DFT results

Within r2SCAN+rVV10, monoclinic CsScGeTe3 (P21/m) is found to have an average Bader charge of Cs of 0.77 e, an average Bader charge of Sc of 1.70 e, an average Bader charge of Ge of 0.33 e and an average Bader charge of Te of -0.93 e.
monoclinic Pd8CuAl2 (C2/m) was studied in DFT-r2SCAN, where its 11 component of the elastic stiffness tensor in Voigt notation equals 260 GPa, its 12 component of the elastic stiffness tensor in Voigt notation equals 142 GPa, its 13 component of the elastic stiffness tensor in Voigt notation equals 113 GPa, its 22 component of the elastic stiffness tensor in Voigt notation equals 224 GPa, its 23 component of the elastic stiffness tensor in Voigt notation equals 149 GPa and its 33 component of the elastic stiffness tensor in Voigt notation equals 259 GPa.
monoclinic Co5(TeO3)4Cl2 (C2/c) was studied in r2SCAN+U+rVV10 shifted to the HSE06 gap, where its direct-transition absorption onset at α = 1 × 10⁴ cm⁻¹ equals 4.12 eV, its calculated blueshift of the absorption onset from the bandgap equals 0.04 eV, its direct-transition absorption onset at α = 10 × 10⁴ cm⁻¹ equals 4.61 eV, its direct optical absorption coefficient α at λ = 589 nm equals 0.00 per μm and its maximum theoretical PV efficiency for a 0.5-micrometer-thick absorber (direct absorption only) equals 0.0 %.
Within DFT-r2SCAN, Fe3Rh4 (I4/mmm) (remark: metallic, and in good metals electrons carry most of the heat) is found to have a Pugh's ratio B/G of 2.37, a longitudinal sound velocity of 5.70 km/s, a shear sound velocity of 2.96 km/s, an average elastic wave velocity v_m of 3.32 km/s, a Debye temperature T_D of 415 K and a κ_L,min of 1.1 W m⁻¹ K⁻¹.
RbFeNpN3 (P-1) was studied in DFT-r2SCAN, where its occupation n_5f per Np atom equals 3.9, its centroid of the occupied Np 5f PDOS (E_VBM = 0) equals -1.48 eV, its occupation n_2p per N atom equals 3.9 and its centroid of the occupied N 2p PDOS (E_VBM = 0) equals -3.44 eV.
Within DFT-r2SCAN, tetragonal Ca2IrPt3Si4 (P-4m2) is found to have a CIELAB lightness of 79, a color coordinate a* of 0.00, a color parameter b* of 3 and a CIELAB chroma C* of 3.
rhombohedral PuCl6 (R-3) was studied in r2SCAN+rVV10, where its effective mass of holes in the a–b plane equals 3.0 m_e.
hexagonal AcHS (P63/mmc) was studied in DFT-r2SCAN, where its energy above hull (E_hull) equals 0.0 meV/atom, its cohesive energy (E_coh) equals 4.78 eV atom⁻¹, its ρ equals 7.08 g/cm3 and its spin-orbit-corrected formation energy per atom equals -1.839 eV atom⁻¹.
monoclinic TlV5Se8 (Cm) was studied in DFT-r2SCAN, where its m_h at 3° to the (001) plane normal equals 1.9 m_e, its hole eff. mass (b direction) equals 5.2 m_e and its hole mass 3° off the a-axis equals 5.2 m_e.
orthorhombic Sr2ScAlSe5 (Cmc21) was studied in r2SCAN+rVV10, where its incompressibility equals 47 GPa.
marcasite-type osmium diphosphide was studied in DFT-r2SCAN, where its VB1–VB2 splitting equals 0.00 eV.
LaNi3As2 (C2/m) was studied in DFT-r2SCAN, where its reflectivity for light of wavelength 450 nm equals 44 %, its reflectivity for light of wavelength 550 nm equals 48 %, its reflectivity for light of wavelength 633 nm equals 48 % and its reflectivity for light of wavelength 650 nm equals 48 %.
Within r2SCAN+U, YbMnF6 (P-1) is found to have an electron band mass of 13.00 m_e.
Within DFT-r2SCAN, tetragonal ordered CaRh2Sb1.5As0.5 (P-4m2) is found to have a CIELAB lightness of 74, a color coordinate a* of 0.00, a color parameter b* of 9 and a CIELAB chroma C* of 9.
Within r2SCAN+U, CrSiO3 (C2/c) is found to have a formation energy per atom of -2.55 eV atom⁻¹.
Y3ScPd4 (Pmmm) was studied in DFT-r2SCAN, where its bare intraband plasma frequency ħω_p equals 5.64 eV, its lowest bare plasma energy over all polarisations equals 5.14 eV, its first (lowest) plasmon energy equals 11.12 eV, its plasmonic quality factor −ε_1/ε_2 at 633 nm equals 0.80, its percentage of solar radiation absorbed by an opaque slab equals 39 % and its luminous transmittance T_lum for a 10 nm thin film equals 50 %.